{"formula": "Ru(10-10) with 4.4×10¹⁴ cm⁻² F adsorbed on the terrace", "case": "etch step *RuF4 + *F → RuF5(g) (the Ru is an adatom, and takes F from the terrace), cell area 0.92 nm²", "xc": "r²SCAN+rVV10", "remark": "its electronic state is in doubt; other bonds change too; r2SCAN+rVV10's magnetism here may be an artefact", "Ru-F distance at the transition state (a bond that the reaction forms) [Å]": 2.74, "Ru-F distance at the transition state (a bond that the reaction breaks) [Å]": 3.86, "lower bound on the transition state's imaginary frequency [cm-1]": 172}